Calculated properties

monoclinic HfO2 (P21/c), La on Hf's site next to a vacancy of O, charge +2, spin 1/2, on the O site with 3 Hf at a mean 2.08 Å, about C1 symmetry, nucleus: O with 2 Hf at 1.98 to 2.17 Å and 1 La at 2.40 Å, 2.39 Å from the atom with the most spin
functional: hybrid DFT (HSE06)
principal ¹⁷O hyperfine value (smallest in size): -1.02 MHz
principal ¹⁷O hyperfine value (middle in size): -1.71 MHz
principal ¹⁷O hyperfine value (largest in size): -118 MHz
core-polarization part of the isotropic ¹⁷O hyperfine coupling: 33.3 MHz

ZnO (zinc oxide), native oxygen interstitial, charge +1, spin 1/2, about C1 symmetry, nucleus: O with 4 Zn at 1.93 to 1.98 Å, 2.86 Å from the atom with the most spin
functional: hybrid DFT (HSE06)
principal ¹⁷O hyperfine value (smallest in size): -1.86 MHz
principal ¹⁷O hyperfine value (middle in size): -1.90 MHz
principal ¹⁷O hyperfine value (largest in size): -12.6 MHz
core-polarization part of the isotropic ¹⁷O hyperfine coupling: 2.88 MHz